Relaxed structures from a DFT study of the reaction NH* → H* + N* on Ir(211) precovered with 9.1 NH per nm²

They can include metastable forms and reference structures, such as a clean host or a free molecule. Learned potentials proposed many of the starting structures, and made any amorphous part.

A slab (H10Ir72N10), relaxed in rev-vdW-DF2 with the first 36 atoms held:
92
Lattice="10.5678 0 0 -2.1136 10.3543 0 0 0 25" pbc="T T F"
Ir 9.511 0.863 6
Ir 7.397 2.589 6
Ir 5.284 4.314 6
Ir 3.17 6.04 6
Ir 1.057 7.766 6
Ir -1.057 9.492 6
Ir 3.523 0 6.788
Ir 1.409 1.726 6.788
Ir -0.705 3.451 6.788
Ir 7.75 5.177 6.788
Ir 5.636 6.903 6.788
Ir 3.523 8.629 6.788
Ir 5.988 0.863 7.575
Ir 3.875 2.589 7.575
Ir 1.761 4.314 7.575
Ir -0.352 6.04 7.575
Ir 8.102 7.766 7.575
Ir 5.988 9.492 7.575
Ir 0 0 8.363
Ir 8.454 1.726 8.363
Ir 6.341 3.451 8.363
Ir 4.227 5.177 8.363
Ir 2.114 6.903 8.363
Ir 0 8.629 8.363
Ir 2.466 0.863 9.151
Ir 0.352 2.589 9.151
Ir 8.806 4.314 9.151
Ir 6.693 6.04 9.151
Ir 4.579 7.766 9.151
Ir 2.466 9.492 9.151
Ir 7.045 0 9.938
Ir 4.932 1.726 9.938
Ir 2.818 3.451 9.938
Ir 0.705 5.177 9.938
Ir -1.409 6.903 9.938
Ir 7.045 8.629 9.938
Ir 9.506 0.854 10.716
Ir 7.387 2.582 10.699
Ir 5.287 4.306 10.708
Ir 3.158 6.031 10.725
Ir 1.053 7.743 10.705
Ir -1.071 9.489 10.7
Ir 1.399 1.721 11.481
Ir 9.856 3.435 11.492
Ir 7.758 5.18 11.483
Ir 5.636 6.888 11.453
Ir 3.528 8.641 11.458
Ir 1.392 10.347 11.502
Ir 5.985 0.885 12.273
Ir 3.879 2.602 12.273
Ir 1.762 4.302 12.326
Ir -0.349 6.042 12.276
Ir 8.108 7.763 12.315
Ir 5.986 9.468 12.285
Ir -0.017 8.6 13.025
Ir 8.406 1.72 13.075
Ir 6.38 3.435 13.093
Ir 4.229 5.118 13.124
Ir 2.057 6.862 13.128
Ir 8.431 10.319 13.12
Ir 8.764 4.283 13.847
Ir 6.78 6.017 13.842
Ir 2.453 0.842 13.915
Ir 0.332 2.529 13.95
Ir 4.581 7.758 13.862
Ir 2.468 9.473 13.887
Ir 7.087 0.07 14.595
Ir 5.062 1.687 14.636
Ir 2.834 3.527 14.713
Ir -1.439 7.074 14.722
Ir 7.024 8.673 14.712
N 0.685 0.755 14.823
Ir 0.704 5.186 14.755
N 5.025 5.995 14.763
N 2.782 7.713 14.788
N 3.761 0.247 15.335
N -0.595 3.682 15.33
H 0.503 0.247 15.711
H 4.666 5.756 15.696
H 2.608 7.312 15.723
N 4.343 3.029 15.822
N -0.094 6.513 15.925
N 2.293 4.965 16.003
N 8.569 8.537 15.983
N 6.006 9.732 16.041
H 9.697 3.39 16.275
H 1.419 10.3 16.291
H 4.856 3.669 16.44
H 0.295 6.955 16.765
H 6.464 10.25 16.803
H 2.021 4.529 16.902
H 8.289 8.139 16.896
